Simulation summary

Q: What does r²SCAN+rVV10 give for the reaction Cl* + Hf(OtBu)4 → OtBu* + HfCl(OtBu)3 (Hf(OtBu)4 = tetrakis(tert-butoxo)hafnium) on chlorinated m-HfO2(-111) (2.3 terminal Cl/nm², 6.9 bridging Cl/nm²) (1.31 nm² cell) (remark: crowded by its periodic images; includes the strain of a crowded layer)?
A: The d_TS(Hf–Cl) of the bond formed in the reaction is 2.58 Å, the d_TS(O–Hf) of the bond formed in the reaction is 2.04 Å, the Hf–O separation at the saddle point for the bond that breaks is 2.90 Å, the Cl–Hf separation at the saddle point for the bond that breaks is 2.73 Å, the minimum possible magnitude of the transition state's imaginary frequency is 29 cm-1 and the ΔZPE‡ relative to the separated reactants is 0.13 eV.

Q: What does r²SCAN+rVV10 give for the reaction HfCp2Cl2 → Hf(C5H5)2Cl* + Cl* (HfCp2Cl2 = dichlorobis(cyclopentadienyl)hafnium) on Co(0001) (clean surface) (0.84 nm² cell) (remark: crowded by its periodic images)?
A: The Hf–Cl separation at the saddle point for the bond that breaks is 3.00 Å and the minimum possible magnitude of the transition state's imaginary frequency is 76 cm-1.